Calculated properties

[PBEsol] HgGa2Te2Se2 in P1 (remark: without LO-TO splitting): highest-frequency Γ mode without LO–TO splitting = 239 cm-1